Simulation summary

[DFT-LDA] low quartz (SiO₂), (0001) surface plane, film thickness 9.1 Å (remark: doubtful: it includes the strain energy of another functional's geometry): E_surf = 2.54 J m-2 [measured: SiO2 (quartz, P3121): mean surface energy = 0.78 J/m² (powder)]
[PET-OMat-S (machine-learned potential)] orthorhombic Si₃CSn₂(010) slab [Imm2, #44], film thickness 11.8 Å: E_surf = 0.98 J m-2